Computed values

bare Ge(100) with asymmetric dimers in a p(2×2) arrangement, reaction H2S → SH* + H* (dissociative adsorption), periodic surface cell, 1.28 nm²
functional: HSE06-D3(BJ)//r2SCAN+rVV10
remark: r2SCAN+rVV10 missed its lab check on barriers
barrier height referenced to the adsorbed state: 0.32 eV
relative energy of the transition state (zero = separated reactants): -0.52 eV
barrier for the reverse reaction: 1.00 eV

a-SiO₂ with an areal fluorine density of 4.1×10¹⁴ cm⁻², ligand transfer F* + Ga(NMe2)3 → NMe2* + GaF(NMe2)2, which hands NMe2 to a top Si atom (originally bonded to 3 O and 1 F), 1.45 nm^2 surface supercell
functional: HSE06-D3(BJ)//r2SCAN+rVV10
remark: r2SCAN+rVV10 missed its lab check on barriers; a lower path may exist; one patch of a glass that a learned potential made; the saddle may be that of another motion; the surface is metastable, as it has a lower form
E(TS) − E(adsorbed state): 0.62 eV
apparent activation barrier relative to the separated reactants: -0.19 eV
reverse barrier (from the adsorbed state): 1.00 eV